DFT results

| Crystal | Case | Functional | Remark | Result |
|---|---|---|---|---|
| (001)-oriented monoclinic HfO$_{2}$ with an aminated surface of 3.8 NH$_{2}$ bridges and 3.8 OH bridges per nm² | reaction C4H9S* → C4H8 + S* + H* at a full inhibitor layer of butanethiol (bound by BuSH + NH2* → C4H9S* + NH3; 3.8 per nm²), 1.06 nm² surface unit cell | transition-state theory on r2SCAN+rVV10 | this method missed its lab check on layers' densities and losses; a higher saddle may lie on the way; other bonds change too; the slab has a lower form; with estimated vibrations | base-10 logarithm of the forward frequency factor in s⁻¹ at 250 °C 13.7; log10 of the forward rate coefficient in s⁻¹ at 250 °C -14.4 |
| TiN(111), with a full layer of O in the places of the next N, and H on one O in three, carrying the product of Ru(chd)(CO)3 → Ru(chd)(CO)2* + CO | reaction Ru(chd)(CO)2* + H2 → RuH(CO)2(chd·H)* (and then RuC8H10O2 leaves to the gas), 0.93 nm² surface unit cell | rev-vdW-DF2//r2SCAN+rVV10 | not checked against measurements; a higher saddle may lie on the way; an unconfirmed saddle | reaction barrier from the adsorbed state 0.52 eV; E$_{TS}$ − E(separated reactants) 0.40 eV |
| amorphous SiO2 with 4.1 OH per nm² | reaction O-H* + Cu(hfac)2 → O-Cu(hfac)* + Hhfac (Cu(hfac)2 = bis(hexafluoroacetylacetonato)copper), 2.90 nm² cell, gas at 10 Pa | transition-state theory on optB88-vdW//r2SCAN+rVV10 | r2SCAN+rVV10 missed its lab check on sticking probabilities; one patch of a glass that a learned potential made; the slab has a lower form | Arrhenius activation energy E$_{a}$ with the adsorbed state as initial state, T = 250 °C 0.87 eV; log10 of the rate constant from the adsorbed state in s⁻¹ at 250 °C 3.5; base-10 logarithm of the reactive sticking coefficient, 250 °C -1.2 |
| clean (111) facet of Cu | H2O adsorbed on a full inhibitor layer of 1-hexyne (bound by BuCCH → C6H9* + ½ H2; 6.1 per nm²), 1.48 nm² surface unit cell | r2SCAN+rVV10 | includes a rearrangement of the surface | supercell dipole moment change due to adsorption, positive when the positive end points to the vacuum -0.15 e Å; Δφ on adsorption 0.19 eV; ΔE$_{ZPE}$ of adsorption 0.08 eV; entropy change upon adsorption within the harmonic approximation, T = 250 °C, p = 1 bar -135 J/(mol K) |
| clean (0001) facet of Ru | bis(ethylcyclopentadienyl)ruthenium adsorbed on a full inhibitor layer of chlorotrimethylsilane (bound by SiMe3Cl → SiC3H8Cl* + ½ H2; 2.5 per nm²), less one molecule per cell,, 1.57 nm² surface unit cell | r2SCAN+rVV10 | not checked against measurements; a better pose may have been missed; includes a rearrangement of the surface; the inhibitors move aside, over an unknown barrier | adsorption energy of the intact molecule, negative when bound -0.49 eV |
| a-Al$_{2}$O$_{3}$ with an OH site density of 7.2 sites/nm² | reaction O-H* + MoCl5 → O-MoCl4* + HCl at a full inhibitor layer of FC6H4NH2 (bound by FC6H4NH2 + OH* → C6H5NF* + H2O; 3.6 per nm²), less one molecule per cell,, supercell area 1.11 nm², p$_{gas}$ = 10 Pa | transition-state theory on r2SCAN+rVV10 | not checked against measurements; one patch of a glass that a learned potential made; the slab has a lower form; with estimated vibrations | Arrhenius activation energy E$_{a}$ with the adsorbed state as initial state, T = 400 °C 1.15 eV; log10 of the frequency factor for reaction of the adsorbed molecule in s⁻¹ at 400 °C 14.5; log10 of the rate constant from the adsorbed state in s⁻¹ at 400 °C 5.9; base-10 logarithm of the reactive sticking coefficient, 400 °C -2.1 |
| clean (110) facet of W | reaction Mo(PhEt)2 → C16H19Mo* + H* (by C-H scission; Mo(PhEt)2 = bis(ethylbenzene)molybdenum) at a full inhibitor layer of butanethiol (bound by BuSH → C4H9S* + ½ H2; 6.1 per nm²), less one molecule per cell,, 1.48 nm² surface unit cell | optB88-vdW//r2SCAN+rVV10 | not checked against measurements; a structure isn't fully relaxed; an unconfirmed saddle; the reference layer relaxed to a lower form | E$_{TS}$ − E(separated reactants) 1.01 eV; inhibitor-induced shift in transition-state energy (inhibited minus uninhibited surface, each at its best site) 3.90 eV |
| Si(100)-(2×1), with one OH and one H on each dimer, and every OH on the same side of the row | MoCl5 adsorbed on a full inhibitor layer of (dimethylamino)trimethylsilane (bound by SiMe3(NMe2) + H* → SiC3H9* + C2H7N; 3.4 per nm²), less one molecule per cell,, 1.18 nm² cell | transition-state theory on HSE06-D3(BJ)//r2SCAN+rVV10 | not checked against measurements; an electron may have moved between the precursor and the surface; its electronic state is in doubt; with estimated vibrations | molecular desorption activation energy from the local Arrhenius slope at 400 °C 1.00 eV; log10 of the rate constant for non-dissociative desorption in s⁻¹ at 250 °C 6.7; log10 of the rate constant for non-dissociative desorption in s⁻¹ at 400 °C 8.9; log10 of the rate constant for non-dissociative desorption in s⁻¹ at 550 °C 10.2 |
| NH$_{2}$/NH-terminated amorphous Si$_{3}$N$_{4}$ (4.3 NH$_{2}$/nm², 4.3 NH/nm²) | reaction Ru(tmm)(CO)3 → Ru(tmm)(CO)2* + CO (Ru(tmm)(CO)3 = tricarbonyl(trimethylenemethane)ruthenium) at a full inhibitor layer of 1,2-ethanedithiol (bound by ethanedithiol + NH2* → C2H5S2* + NH3; 3.4 per nm²), 1.16 nm² surface unit cell | ωB97M-V//r2SCAN+rVV10 | not checked against measurements; its edge-sharing tetrahedra may be unusually reactive; one patch of a glass that a learned potential made; the reference layer relaxed to a lower form; the slab has a lower form | E$_{TS}$ − E(separated reactants) 1.58 eV; inhibitor-induced shift in transition-state energy (inhibited minus uninhibited surface, each at its best site) 0.73 eV; energy of the adsorbed products relative to the separated reactants 1.50 eV; reaction energy from the separated reactants to the separated products 1.48 eV |
| Si$_{0.5}$Ge$_{0.5}$(100)-(2×1) with the dangling bond of each dimer atom saturated by one H | reaction MoCl5 → MoCl4* + Cl* (opening one of the surface's Si-Ge bonds), 1.22 nm² surface unit cell | optB88-vdW//r2SCAN+rVV10 | r2SCAN+rVV10 missed its lab check on barriers; a higher saddle may lie on the way; its electronic state is in doubt; one random arrangement of the alloy; other bonds change too | reaction barrier from the adsorbed state 0.99 eV; E$_{TS}$ − E(separated reactants) 0.00 eV |
| W-terminated WC(0001), bare | reaction MoO2Cl2 → MoO2Cl* + Cl*, supercell area 0.88 nm², p$_{gas}$ = 10 Pa | transition-state theory on rev-vdW-DF2//r2SCAN+rVV10 | this method missed its lab check on sticking probabilities; a lower, reacted state exists; an upper limit; no saddle was found | base-10 logarithm of the reactive sticking coefficient, 250 °C 0.0 |